- rhombohedral Pd6Ca2Sb (0001) surface in R-3m, slab: large: RPBE DFT (RPBE) adsorption energy for H* -0.598 eV, DFT-RPBE CO adsorption energy -1.75 eV, difference in adsorption energy (H minus CO) calculated with the RPBE functional 1.15 eV